1. MnTe in F-43m: DFT-r2SCAN largest atomic magnetic moment 4.36 μ_B, magnetisation μ0M 0.00 T, energy advantage of parallel spin alignment over the best alternative arrangement -100 meV per magnetic atom [experimental value: MnTe (NiAs type, P63/mmc): ordered moment = 5 μB (for Mn)]
2. Cu2Ta4O11 in C2/c, (11-1) facet: r²SCAN+U surface energy per unit area 1.1 J/m²